Simulation summary

Within r2SCAN, GeSi₄C (#44) (uniaxially strained by +0.8% along [010]) is found to have a longest distance from Si to its first shell of neighbours of 2.405 Å and a mean transverse strain of -0.177 %. Ni₂AuCuSn₄ (#162) was studied in r2SCAN, where its density equals 9.462 g/cm³, its mean distance to the nearest neighbour equals 2.564 Å, its lattice constant a equals 7.067 Å and its lattice constant c equals 10.38 Å. Ba3SrZn3F14 (P31m) was studied in r2SCAN, where its theoretical smallest direct gap equals 5.697 eV. Within HSE06, Ba₂SnSe₂S₂ (#11) is found to have a theoretical smallest direct gap of 2.808 eV. IrRhGe₄ (#123) was studied in BLYP, where its theoretical band gap equals 0.00 eV. Within PBEsol, YAgCuCd (#216) is found to have a density of states within about 0.2 eV of the Fermi level of 0.702 states/eV per atom and a mean Fermi velocity of 4.905 10⁵ m/s. Within optB88-vdW, CsGeO₆Cl (#149) is found to have an electron effective mass of 0.65 m_e. Within PET-MAD-S 1.6 (machine-learned potential), NbAuAl (#194) is found to have a formation energy of -0.33 eV/atom. Within PBEsol, AgNi₃Al₄ (#123) is found to have an elastic constant C33 of 199.8 GPa, an elastic constant C44 of 104.9 GPa, a Poisson's ratio (Hill average) of 0.318, a longitudinal speed of sound in a polycrystal of 6.159 km/s, a transverse speed of sound in a polycrystal of 3.180 km/s and an elastic Debye temperature of 454.1 K. Within rVV10, V₂SnPt₂S₁₀ (#8) is found to have a formation energy of -0.65 eV/atom. Hf₃TaFe₄ (#123) was studied in PBEsol, where its formation energy equals -0.33 eV/atom. Within HSE06, Cd₃Zn₄SSe₆ (#8) is found to have a formation energy of -0.81 eV/atom. Within RS-DDH, AlHf₂NbO₈ (#119) is found to have a theoretical smallest direct gap of 4.615 eV. Within r2SCAN50, La₆O₆SeS₂ (#162) is found to have a theoretical smallest direct gap of 6.486 eV. Within MS1, Hf₄SiC₅ (#160) (remark: doubtful: it includes the strain energy of another functional's geometry) is found to have a formation energy of 0.30 eV/atom. Within PET-OMat-S (machine-learned potential), MgNiPt₃S₅O₃ (#8) (remark: without LO-TO splitting) is found to have a highest zone-center phonon of 530 cm-1.